{"formula": "BaMg₂AsBi", "sg": "Cm, no. 8", "xc": "r2SCANh", "calculated VBM–CBM gap [eV]": 1.36}
{"formula": "HfZrSn₂S₈", "sg": "C2/m, no. 12", "case": "neutral missing S atom (next to 1 Hf, 1 Sn and 1 Zr), relative to the pure elements, supercell of 24 atoms", "xc": "DFT (r2SCAN)", "formation enthalpy [eV]": 1.96}